Calculated properties

r2SCAN gives PdTeSe in C2/m, monoclinic a density of states within about 0.2 eV of the Fermi level of 0.433 states/eV per atom.

WC predicts that hcp Ru in P63/mmc (at 6 GPa) has a density of states within about 0.2 eV of the Fermi level of 0.768 states/eV per atom and a mean Fermi velocity of 6.796 10⁵ m/s.

rSCAN gives CoPd in R-3m, rhombohedral a density of states within about 0.2 eV of the Fermi level of 1.015 states/eV per atom, a mean Fermi velocity of 3.905 10⁵ m/s, a spin polarisation near the Fermi level of -74.11 % and a largest spin moment on one atom of 2.113 μB. In experiments on CoPd (phase not stated), the ordered moment is 2 μB (for Co, neutron diffraction).

optB88-vdW predicts that AgZnSi in P-6m2 has a density of states within about 0.2 eV of the Fermi level of 0.232 states/eV per atom.

WC predicts that LaBiFe2O6 in R32, rhombohedral (spins ferromagnetic) has a density of states within about 0.2 eV of the Fermi level of 0.547 states/eV per atom, a spin polarisation near the Fermi level of -57.38 % and a largest spin moment on one atom of 2.487 μB.

PBEsol+U gives InV2CoH6 in Amm2 a density of states within about 0.2 eV of the Fermi level of 0.446 states/eV per atom.

r2SCAN+rVV10 gives Ni3Cu3In2 in R3m (at 3 GPa) a density of states within about 0.2 eV of the Fermi level of 0.510 states/eV per atom.

WC gives La2CoSnO6 in Fm-3m (at 10 GPa) a density of states within about 0.2 eV of the Fermi level of 0.155 states/eV per atom and a largest spin moment on one atom of 0.000 μB.

LDA gives WMoSi4 in C2/m, monoclinic a density of states within about 0.2 eV of the Fermi level of 0.085 states/eV per atom.

r2SCAN predicts that rock-salt ScBi in Fm-3m has a density of states within about 0.2 eV of the Fermi level of 0.154 states/eV per atom and a mean Fermi velocity of 6.230 10⁵ m/s.

LDA predicts that TaMo2CrN4 in P3m1, trigonal (remark: doubtful) has a density of states within about 0.2 eV of the Fermi level of 0.385 states/eV per atom.

vdW-DF gives Co2Ni2GeSi3 in Pm, monoclinic (-0.5% biaxial strain in the (001) plane) a density of states within about 0.2 eV of the Fermi level of 0.420 states/eV per atom, an energy relative to the unstrained cell of 0.487 meV/atom and a mean in-plane stress, positive in tension of -1.379 GPa.

SCAN predicts that body-centered cubic Au has a density of states within about 0.2 eV of the Fermi level of 0.272 states/eV per atom, a mean Fermi velocity of 14.69 10⁵ m/s, an elastic constant C11 of 169.1 GPa, an elastic constant C12 of 173.9 GPa and an elastic constant C44 of 61.48 GPa.

PBE gives NbNiAl2 in I-4m2, tetragonal a density of states within about 0.2 eV of the Fermi level of 0.853 states/eV per atom and a mean Fermi velocity of 2.909 10⁵ m/s.

PBEsol gives CoAg in P2/m, monoclinic (on the lattice of CoCu) a density of states within about 0.2 eV of the Fermi level of 0.930 states/eV per atom, a spin polarisation near the Fermi level of -69.48 % and a largest spin moment on one atom of 1.448 μB.

PBE predicts that CoNi2Si6 in I4/mmm (+0.5% biaxial strain in the (110) plane) has a density of states within about 0.2 eV of the Fermi level of 0.166 states/eV per atom, an energy relative to the unstrained cell of 0.400 meV/atom and a mean in-plane stress, positive in tension of 0.956 GPa.

r2SCAN predicts that W3GePb5 in Fmm2, orthorhombic has a density of states within about 0.2 eV of the Fermi level of 0.613 states/eV per atom.

LDA predicts that TiMoSe4 in P-6m2, hexagonal (on the lattice of WMoSe4) has a density of states within about 0.2 eV of the Fermi level of 0.250 states/eV per atom.

PBEsol predicts that Pd3Au2CuSn2 in Pmm2 has a density of states within about 0.2 eV of the Fermi level of 0.377 states/eV per atom.

vdW-DF gives LaCd in Pm-3m (on the lattice of LaZn) a density of states within about 0.2 eV of the Fermi level of 1.186 states/eV per atom and a mean Fermi velocity of 3.805 10⁵ m/s.

PBEsol gives MgY2Ge2 in P4/mbm, tetragonal (-3% biaxial strain in the (100) plane) a density of states within about 0.2 eV of the Fermi level of 0.302 states/eV per atom, an energy relative to the unstrained cell of 20.63 meV/atom and a mean in-plane stress, positive in tension of -5.189 GPa.

PW91 gives Ni3Au3Sn2 in Amm2, orthorhombic a density of states within about 0.2 eV of the Fermi level of 0.601 states/eV per atom.

BLYP predicts that rock-salt ScS (-1.5% biaxial strain in the (110) plane) has a density of states within about 0.2 eV of the Fermi level of 0.585 states/eV per atom, a mean Fermi velocity of 6.561 10⁵ m/s, an energy relative to the unstrained cell of 4.277 meV/atom and a mean in-plane stress, positive in tension of -2.616 GPa.

optB88-vdW predicts that InAl3N3As in P3m1 (remark: doubtful: the k-mesh, or the interpolation on it, may be too coarse) has a density of states within about 0.2 eV of the Fermi level of 0.125 states/eV per atom.

PBEsol predicts that TaSi in P63/mmc, hexagonal (at 4.5 GPa) has a density of states within about 0.2 eV of the Fermi level of 0.791 states/eV per atom.

r2SCAN predicts that InB2As3 in P3m1, trigonal has a density of states within about 0.2 eV of the Fermi level of 0.275 states/eV per atom, an elastic constant C11 of 174.0 GPa, an elastic constant C12 of 50.64 GPa, an elastic constant C13 of 10.67 GPa, an elastic constant C33 of 50.83 GPa and an elastic constant C44 of -4.34 GPa.

PBEsol gives V2CdP2 in P4mm, tetragonal (at 10 GPa) a density of states within about 0.2 eV of the Fermi level of 0.611 states/eV per atom.

PBE gives Cu4InBi in P-6m2, hexagonal (at 8 GPa) a density of states within about 0.2 eV of the Fermi level of 0.321 states/eV per atom.

PBE predicts that CoB in Pnma (remark: doubtful) has a density of states within about 0.2 eV of the Fermi level of 0.178 states/eV per atom.

optB88-vdW gives LaYTe6 in Amm2 (+2.4% biaxial strain in the (001) plane, other dimensions held) (remark: doubtful) a density of states within about 0.2 eV of the Fermi level of 0.301 states/eV per atom.

PBE gives ScTiGa2O6 in R3, rhombohedral (on the lattice of ScAlGa2O6) a density of states within about 0.2 eV of the Fermi level of 0.455 states/eV per atom, a spin polarisation near the Fermi level of 99.85 % and a largest spin moment on one atom of 0.825 μB.

WC gives CoAg3 in Pmm2, orthorhombic a density of states within about 0.2 eV of the Fermi level of 0.975 states/eV per atom, a mean Fermi velocity of 2.623 10⁵ m/s, a spin polarisation near the Fermi level of -71.23 % and a largest spin moment on one atom of 1.693 μB.